Calculated properties

We ran r2SCAN on SrPdZn2 (R3m) and found that its resistivity from phonons at 300 K (in the basal plane) is 13.68 μΩ cm, its resistivity from phonons at 300 K (along c) is 53.60 μΩ cm, its electron-phonon coupling constant λ is 0.511 and its electrons' mean free path at 300 K is 7.280 nm.

When Sc2Zr2Ag (I4/mmm) is calculated with r2SCAN, the resistivity at 300 K is 83.0 μΩ cm.

We ran MACE-MPA-0 (machine-learned potential) on TaNiCo2Cu2 (Imm2) and found that its bulk modulus is 216 GPa.

When TlCdRhF6 (P312) is calculated with r2SCAN, the mean electron effective mass is 1.67 electron masses.

We ran TM on NbMoSi4C6 (P3m1) and found that its net magnetic moment is 0.04 μB per atom.

When ZnCd4S3Te2 (P1) is calculated with Stillinger-Weber (force field), the volume is 27.1 Å³ per atom.

When Mo3S5Te (Cm) is calculated with rVV10, the volume is 19.9 Å³ per atom.

We ran HSE06 on Cs2MgPbSe4 (I-42m) and found that its computed band gap is 2.10 eV.

When Te2Se (P63mc) (uniaxial strain ∥ [1-100]: +2%) is calculated with HSE06+D3 (remark: without LO-TO splitting), the highest zone-center phonon frequency is 207 cm⁻¹.

As measured, Cu (Fm-3m) has a resistivity of 1.7 μΩ cm (fcc, bulk). We ran PBEsol on Cu (Fm-3m) and found that its resistivity at 300 K is 1.7 μΩ cm.

When LiNbOsSi (F-43m) is calculated with r2SCAN, the formation energy is -0.56 eV per atom.

When Ga2NP (R3m) (+3% isotropic strain within the (0001) plane) is calculated with HSE06, the computed band gap is 0.00 eV.

When Mg4AuGa (I422) is calculated with PET-OMat-S (machine-learned potential), the elastic constant C44 is 21.72 GPa, the Poisson's ratio (Hill average) is 0.348, the longitudinal speed of sound in a polycrystal is 4.042 km/s, the transverse speed of sound in a polycrystal is 1.950 km/s and the elastic Debye temperature is 238.6 K.

When BaSr3Pd4Ag2 (C2) is calculated with r2SCAN, the mean distance from Sr to its 15 nearest neighbours is 3.504 Å and the mean distance from Ba to its 15 nearest neighbours is 3.515 Å.

When VRh2Cu (Ama2) is calculated with PET-OMat-S (machine-learned potential), the formation energy is -0.24 eV per atom.

When PtSe (R3m) is calculated with r2SCAN, the formation energy is -0.17 eV per atom.

We ran HSE06 on LuZr3N4 (Pm-3m) and found that its density of states within about 0.2 eV of the Fermi level is 0.216 states/eV per atom.

We ran r2SCAN on AlB3N3As (R3m) (remark: without LO-TO splitting) and found that its highest zone-center phonon frequency is 1165 cm⁻¹.

When ZrNi4Au (F-43m) is calculated with PBEsol, the formation energy is -0.48 eV per atom.

We ran r2SCAN on Zr3CN2 (P-62m) and found that its resistivity from phonons at 300 K (in the basal plane) is 120.6 μΩ cm, its resistivity from phonons at 300 K (along c) is 48.63 μΩ cm, its electron-phonon coupling constant λ is 1.138 and its electrons' mean free path at 300 K is 1.825 nm.

We ran HSE06 on Ba2Mg3CdSb4 (C222) and found that its longitudinal speed of sound in a polycrystal is 3.376 km/s, its transverse speed of sound in a polycrystal is 1.783 km/s and its elastic Debye temperature is 189.3 K.

When Ca4AgAu3P4 (Imm2) is calculated with HSE06, the volume is 20.9 Å³ per atom.

We ran LDA on LiAgO (Cmmm) and found that its volume is 11.4 Å³ per atom.

We ran PBEsol+DMFT on TiZn2Si (P4/mmm) (-2% isotropic strain within the (001) plane) and found that its largest lasting moment of a d shell in the paramagnet is 0.123 μB, its largest instantaneous moment of a d shell is 1.691 μB and its mass enhancement of the quasiparticles is 1.131.

When Ca3W2N6 (I4/mmm) is calculated with r2SCAN, the volume is 13.5 Å³ per atom.

When CdGa (P-6m2) is calculated with TPSS, the volume is 20.5 Å³ per atom.

When Ir4Ni (R-3m) (-2% isotropic strain within the (0001) plane) is calculated with HSE06, the computed band gap is 0.00 eV.

When Ti4N (Pm-3m) is calculated with OFR2, the volume is 14.2 Å³ per atom.

We ran PET-MAD-S 1.6 (machine-learned potential) on LiAgGa2Se3Te (P1) and found that its lowest optical phonon at the zone centre (negative if imaginary) is 44.19 cm⁻¹.

We ran r²SCAN+D3(BJ) on MoReS3Se (P3m1) (remark: without LO-TO splitting) and found that its highest zone-center phonon frequency is 463 cm⁻¹.

We ran r2SCAN on InGa2AlAs4 (R3m) (remark: without LO-TO splitting) and found that its highest zone-center phonon frequency is 368 cm⁻¹.

When TlNbO4 (P2/c) is calculated with WC, the mean electron effective mass is 0.88 electron masses.